Interstitial H (charge +1; 1.0 Å into the amorphous In2O3 from the interface; nearest its centre are H at 0.0 Å, O at 1.0 Å and O at 1.6 Å) in a stack of amorphous HfO2 on amorphous In2O3 was studied in PBEsol on HSE06 geometries (remark: atoms' shifts narrowly missed their lab check; one small model of the interface), where its initial-state contribution to the defect-induced O 1s binding-energy shift ΔEB of an individual atom 3.3 Å from the defect center (algebraically 2nd highest of 3 distinct shifts at that distance) equals 0.18 eV, its initial-state O 1s binding-energy shift caused by the defect (mean over 2 atoms 3.3 Å from the defect's centre, the highest in value of 3 sorts there) equals 0.26 eV and its initial-state contribution to the defect-induced In 3d binding-energy shift of an atom 3.5 Å from the defect's center equals 0.27 eV.

Within harmonic transition-state theory on optB88-vdW//rev-vdW-DF2, the reaction Mo(PhMe)2* → Mo(cyclo[C(CH2)CHCHCHCHCH])(PhMe)* + H* on Mo(110) precovered with 1.1 PhMe per nm² (1.75 nm² cell) (remark: the same calculation in rev-vdW-DF2 missed its lab check on clean surfaces' barriers; the barrier may be far too high, as the path may not begin at the reactant's lowest pose; any barrier to entering the layer is left out; may be too fast, as any rise to the separated fragments isn't counted) is found to have a log10 γ (reaction probability per gas-phase collision with the surface, no blocking by the layer, 300 °C) of 0.0.

Within r²SCAN, a Zn atom (bonded to 4 O; 2.57 Å from the defect) at interstitial H (charge -1; as a hydroxyl; nearest metals Ga at 2.4 Å, Zn at 2.6 Å, Zn at 2.7 Å, Zn at 3.1 Å and Ga at 3.2 Å) in a-Ga-Zn-O (cation ratio Ga:Zn = 2:1) (remark: not checked against measurements; a learned potential made the glass; metals trap two of the electrons; without the cell's charged background, about 0.2 eV higher per unit of positive charge; with the core hole its sign may differ) is found to have a ΔEB(Zn 1s, initial state) with respect to the pristine-film Zn average of -0.19 eV and an initial-state Zn 1s core-level binding energy shift relative to the same atom in the defect-free structure of 0.25 eV.

the gas-phase dissociative electron attachment e⁻ + PtCpMe3 → PtMe3⁻ + Cp was studied in ωB97M-V//ωB97X-D3(BJ) (remark: not checked against measurements), where its thermodynamic energy threshold E_thr at 0 K equals 1.25 eV.

An O atom (bonded to 4 In; to 3 In without the defect; 3.65 Å from the defect) at an O vacancy (charge +2; the missing O was bonded to 3 In and 1 Ga; nearest metals In at 2.0 Å, In at 2.0 Å, Ga at 2.2 Å, In at 2.6 Å and Ga at 3.7 Å) in a-In-Ga-O (cation ratio In:Ga = 3:1) was studied in HSE06 on r²SCAN geometries (remark: such values missed their lab check; a learned potential made the glass; the sign means little, as η is near 1), where its ¹⁷O C_Q equals -1.79 MHz.

The reaction Mg(C5H5)2(g) + NH2* → NH(MgC5H5)* + C5H6(g) (exchange with a surface group; the two bonds swap partners) at a surface Al atom on otherwise clean AlN(10-10) surface (H adsorbed on a neighbouring N atom, 1.23 nm² slab cell) was studied in HSE06-D3(BJ)//r²SCAN+rVV10 (remark: not checked against measurements), where its ΔE_rxn from the separated reactants to the separated products equals 0.52 eV, its energy change from separated reactants to products still adsorbed on the surface equals -0.86 eV and its energy required to desorb the gaseous product equals 1.38 eV.

The magnesium-boron pair (Mg_{B}–B_{N}) in h-BN [P63/mmc] (at the measured lattice, charge +1, atom: Mg with 5 N at 2.26 to 2.69 Å and 7 B at 2.30 to 2.68 Å, part of the defect) was studied in PBEsol ΔSCF on r²SCAN geometries (remark: such values missed their lab check, which had only other elements; the frozen core may make Mg's shifts 10 to 20% too large; less sure, as charge may have moved towards the hole), where its ΔEB(Mg 2p) relative to Mg_B (q = -1) equals 4.69 eV.

Within optB86b-vdW on r²SCAN geometries, rhenium incorporated on the zirconium sublattice in zirconium boride (ZrB2) [P6/mmm] (remark: not checked against measurements; may not be converged with the cell's size) is found to have a solution energy of Re relative to bulk Re and bulk Zr of 3.94 eV.